Computed values

With PET-MAD-S 1.6 (machine-learned potential), we obtain for Mg4ZnSe2Te3 (Cm) a bulk modulus of 41 GPa.
Calculations on SnCd2S3 (No. 164) with PBEsol yield a bulk modulus of 76 GPa.
With EAM (force field), we obtain for W5Ta7 (No. 65) a bulk modulus of 234 GPa.
Calculations on Ga2AgBa (No. 63) with PBEsol yield a bulk modulus of 46 GPa.
Calculations on BaLaAuTe3 (Cmcm) with SevenNet-0 (machine-learned potential) yield a bulk modulus of 28 GPa.
With HSE06, we obtain for ZrBaN2 (No. 166) a bulk modulus of 152 GPa.
Calculations on Ba2BiH (P4/nmm) with r²SCAN yield a bulk modulus of 30 GPa.
Calculations on SnCr3 (No. 223) (in the Cr3Al lattice) with BEEF-vdW yield a bulk modulus of 335 GPa.